Simulation summary

Formula	Symmetry	Functional	Remark	E_mix (ref. NaAgF2 and NaAuF2, both P21/m) [meV/atom]
Na2AgAuF4	Pm	optB86b-vdW	doubtful: it includes the strain energy of another functional's geometry	19.88